| Formula | Space group | Case | Functional | Remark | Result |
|---|---|---|---|---|---|
| La2Fe17 | R-3m | ε_biax = -1% in the (0001) plane | MACE-MPA-0 (machine-learned potential) | - | ΔE vs. the undeformed cell 1.751 meV per atom; average in-plane stress (σxx + σyy)/2 (tensile > 0) -1.978 GPa |
| chromium selenide bromide | C2/m | - | TPSSh | - | largest local spin magnetic moment μ_spin 3.143 μB |
| CuPbSiP3 | Cm | - | HSE06 | doubtful: it includes the strain energy of another functional's geometry | enthalpy of formation 0.01 eV/atom |
| HfZr2Pt4Bi4 | I-42m | [100], [001] shear strain component = +1.12% | PBEsol | - | ΔE vs. the undeformed cell 0.423 meV per atom; τ_shear 0.508 GPa |